First-principles data

| Formula | Space group | Functional | States at the Fermi level [per eV per atom] |
|---|---|---|---|
| orthorhombic La$_{4}$Ir$_{2}$Au | Pnma | r²SCAN | 0.62 |
| orthorhombic PtAu$_{6}$In | Amm2 | r²SCAN | 0.34 |
| monoclinic Sr$_{3}$La$_{4}$Te$_{8}$ | C2/m | r2SCAN+rVV10 | 0.34 |
| Nb7Co6 | R-3m | r²SCAN | 0.94 |
| orthorhombic LaMgIrIn$_{3}$ | Pmma | r²SCAN | 0.41 |
| ZrNi2Zn | P63/mmc | r²SCAN | 0.58 |
| orthorhombic YRhSn | Pnma | r²SCAN | 0.52 |
| monoclinic La$_{2}$AgZn$_{2}$ | C2/m | r²SCAN | 0.68 |
| Ba3YTe4 | P2/c | r2SCAN+rVV10 | 0.34 |
| rhombohedral Sc$_{4}$CoNi$_{2}$Zn | R$\bar{3}$m | r²SCAN | 0.55 |
| Rh2CuGa | P4/mmm | r²SCAN | 1.08 |
| tetragonal Zr$_{4}$RhCu | I422 | r²SCAN | 1.07 |